Calculated properties

crystal  space group  system  theory  remark  result
Sn₁₂LaCa₃  P4/mmm, #123  neutral missing Sn atom (VSn) (site 1 of 5), 32-atom supercell, elemental reference states  r²SCAN  -  E_f 0.62 eV
Cu4As  I4/m  (101) surface, 9.3 Å film  r²SCAN  doubtful: it includes the strain energy of another functional's geometry  surface energy σ 1.09 J/m^2
In₆Ag₇  R3̄m, #166  -  HSE  -  calculated bandgap 0.00 eV
Ni₄YP₂  P4₂/mnm, #136  (001) facet, slab thickness = 7.1 Å  GGA-PBEsol  -  electron work function 4.32 eV
ScSbSe2Te  -  S substituting for Te (next to 3 Sb) in a sheet, 1 in 6  r²SCAN  -  substitution energy -0.27 eV
WMoZrO₈  Cc, #9  -  MS0  -  conduction-band effective mass 2.02 m_0
cotunnite PbCl₂  -  (001) facet, slab thickness = 10.0 Å  r²SCAN  -  conduction band minimum below the vacuum level 4.18 eV
Pt₃Ba  R3̄m, #166  (101̄0) facet, slab thickness = 7.9 Å  HSE12s  doubtful  density of states within about 0.2 eV of the Fermi energy 0.455 states/eV per atom
ordered In₀.₄Ga₀.₆P₀.₈As₀.₂  Cm, #8  (010) facet, slab thickness = 6.0 Å  LDA  doubtful: it includes the strain energy of another functional's geometry  surface energy σ 0.87 J/m^2
Ti3Ta2Al2C3  R-3m  -  r2SCAN+SOC  -  density of states within about 0.4 eV of the Fermi energy 0.291 states/eV per atom
GaRhSe₃  -  substitutional Zn on the Ga site (ZnGa) in a sheet, 1-in-4 replacement  LDA  doubtful: it includes the strain energy of another functional's geometry  substitution energy 0.77 eV
Al₂Cu₂Ni  Cm, #8  (010) facet, slab thickness = 7.1 Å  vdW-DF3-opt2  doubtful: it includes the strain energy of another functional's geometry  surface energy σ 1.93 J/m^2